DFT results

Formula	Symmetry	Case	Method	Remark	Result
aluminum nitride (AlN)	P6₃mc	hexagonal wurtzite, tensile loading parallel to [21̄1̄0], cell otherwise free to deform	PBEsol	the same calculation in r2SCAN missed its lab check	ideal tensile strength (first peak of the true stress) 31.2 GPa
B interstitial at the Σ3 [11̄0](111) symmetrical tilt boundary of bcc W	-	0.17 nm² of boundary per B atom, tensile test along the boundary normal at T = 0 K, in-plane lattice constants held fixed, 30-site bicrystal, shortest in-plane dimension 4.5 Å, boundary separation 14 Å	PBEsol	not checked against measurements; usually a few % past an instability	ideal tensile strength (the highest normal stress) 44.2 GPa
titanium disilicide (TiSi₂)	Fddd	C54 cell with b < a < c, [100] tension with full relaxation of lateral and shear stresses	PBEsol	the same calculation in r2SCAN missed its lab check	ideal tensile strength (first peak of the true stress) 24.0 GPa
gallium nitride (GaN)	P6₃mc	hexagonal wurtzite, tensile loading parallel to [101̄0], cell otherwise free to deform	r²SCAN	this method missed its lab check	ideal tensile strength (first peak of the true stress) 39.6 GPa; ratio of the ideal strength to the Young's modulus 0.131
fcc Al Σ5(210)[001] symmetric tilt grain boundary with substitutional Bi	-	0.18 nm² of boundary per Bi atom, tensile test along the boundary normal at T = 0 K, in-plane lattice constants held fixed, 32-site bicrystal, shortest in-plane dimension 4.0 Å, boundary separation 15 Å	r²SCAN	not checked against measurements; usually a few % past an instability	ideal tensile strength (the highest normal stress) 4.3 GPa
C	Fd-3m	in tension along [210], other stresses relaxed	RPBE	the same calculation in r2SCAN missed its lab check; in r2SCAN an instability sets in before the peak	ideal tensile strength (first peak of the true stress) 119.2 GPa
silicon (Si)	Fd3̄m	ordered alloy with Be on 1 of 16 Si sites, charge-neutral Si₁₅Be cell with F4̄3m symmetry, under [111] uniaxial tensile stress, remaining stresses zero	r²SCAN	not checked against measurements; earlier instabilities weren't tested	ideal tensile strength (first peak of the true stress) 21.9 GPa; engineering tensile strain at the peak stress 20 %; change in the ideal tensile strength from the pure host's 2.3 %
the Σ5 (310)[001] symmetric tilt grain boundary in fcc Ag	-	pulled along its normal at 0 K with the lateral lattice held, 40-site bicrystal 4.1 Å across at its narrowest with boundaries 13 Å apart, 450 eV cutoff	PBEsol	not checked against measurements; usually a few % past an instability	ideal tensile strength (the highest normal stress) 11.1 GPa
silicon nitride (Si₃N₄)	P6₃/m	isostructural with β-Si₃N₄, [101̄1] tensile strain under uniaxial stress conditions	RPBE	the same calculation in r2SCAN missed its lab check	ideal tensile strength (first peak of the true stress) 55.0 GPa
tungsten carbide (WC)	P6̄m2	WC-type phase, stretched in the [21̄1̄0] direction under uniaxial stress conditions	r²SCAN	this method missed its lab check	ideal tensile strength (first peak of the true stress) 68.8 GPa; ratio of the ideal strength to the Young's modulus 0.107
lithium tantalate (LiTaO₃)	R3c	LiNbO₃-type phase, stretched in the [101̄0] direction under uniaxial stress conditions	RPBE	the same calculation in r2SCAN missed its lab check	ideal tensile strength (first peak of the true stress) 6.98 GPa
nickel monosilicide (NiSi)	Pnma	MnP-type, b < a < c, uniaxial tension along [001], all other stress components relaxed	RPBE	the same calculation in r2SCAN missed its lab check; the functionals may not fail in the same way; not well converged with the k-mesh, so an early peak may not be real	ideal tensile strength (first peak of the true stress) 13.3 GPa
Cu	Fm-3m	under a constant hydrostatic pressure of 4 GPa, in tension along [111], other stresses relaxed, stress and strain counted from the hydrostatic state	r²SCAN	not checked against measurements; in r2SCAN an instability sets in before the peak	ideal tensile strength (first peak of the true stress) 27.7 GPa; engineering tensile strain at the peak stress 22.5 %
gallium(III) oxide (Ga₂O₃)	C2/m	beta gallium oxide type, a longest, b shortest, beta = 104 deg, stretched along [101̄] with all other strains free to relax	RPBE	the same calculation in r2SCAN missed its lab check; in r2SCAN an instability sets in before the peak	ideal tensile strength (first peak of the true stress) 9.28 GPa
NbN	Fm-3m	in tension along [110], other stresses relaxed	r²SCAN	this method missed its lab check; in r2SCAN the structure is unstable, or nearly so, even before it's strained; earlier instabilities weren't tested	ideal tensile strength (first peak of the true stress) 12.3 GPa; ratio of the ideal strength to the Young's modulus 0.055
WSi2	I4/mmm	C11b structure, in tension along [001], other stresses relaxed	PBEsol	the same calculation in r2SCAN missed its lab check; in r2SCAN an instability sets in before the peak	ideal tensile strength (first peak of the true stress) 37.0 GPa
interstitial N at the Σ3 (111)[1-10] symmetric tilt grain boundary in bcc Mo	-	one N atom per 0.17 nm² of boundary, pulled along its normal at 0 K with the lateral lattice held, 30-site bicrystal 4.5 Å across at its narrowest with boundaries 14 Å apart	r²SCAN	not checked against measurements; a rearranged structure's, as it gave way in part first, so it may depend much on the loading steps; usually a few % past an instability	ideal tensile strength (the highest normal stress) 33.2 GPa
germanium (Ge)	Fd3̄m	ordered alloy with Si on 1 of 8 Ge sites, charge-neutral Ge₇Si cell with P4̄3m symmetry, under [111] uniaxial tensile stress, remaining stresses zero	RPBE	not checked against measurements; earlier instabilities weren't tested	ideal tensile strength (first peak of the true stress) 11.7 GPa; engineering tensile strain at the peak stress 17.5 %; change in the ideal tensile strength from the pure host's 7.8 %
lithium niobate (LiNbO₃)	R3c	LiNbO₃-type phase, stretched in the [21̄1̄0] direction under uniaxial stress conditions	PBEsol	the same calculation in r2SCAN missed its lab check	ideal tensile strength (first peak of the true stress) 9.97 GPa
cobalt disilicide (CoSi₂)	Fm3̄m	cubic fluorite phase, [221] tensile loading, zero lateral and shear stresses	PBEsol	the same calculation in r2SCAN missed its lab check; the functionals may not fail in the same way	ideal tensile strength (first peak of the true stress) 31.4 GPa
gallium arsenide (GaAs)	F4̄3m	ordered alloy with Y on 1 of 8 Ga sites, charge-neutral Ga₇YAs₈ cell with F4̄3m symmetry, under [111] uniaxial tensile stress, remaining stresses zero	HSE06 on r2SCAN geometries	not checked against measurements; a rough estimate, from a coarse k-mesh; earlier instabilities weren't tested	ideal tensile strength (estimated at r2SCAN's peak strain) 8.43 GPa
cobalt (Co)	P6₃/mmc	uniaxial tension along [21̄1̄0] superimposed on a constant hydrostatic pressure of 8 GPa, other stress components relaxed, stress and strain relative to the hydrostatic state	r²SCAN	not checked against measurements; the functionals may not fail in the same way	ideal tensile strength (first peak of the true stress) 5.12 GPa; engineering tensile strain at the peak stress 3.8 %
Ru₂Al₃	I4/mmm	Os₂Al₃-type phase, stretched in the [001] direction under uniaxial stress conditions	r²SCAN	this method missed its lab check	ideal tensile strength (first peak of the true stress) 17.6 GPa; ratio of the ideal strength to the Young's modulus 0.071
indium arsenide (InAs)	F4̄3m	tensile axis ∥ [111], all other σij = 0	RPBE	the same calculation in r2SCAN missed its lab check	ideal tensile strength (first peak of the true stress) 7.35 GPa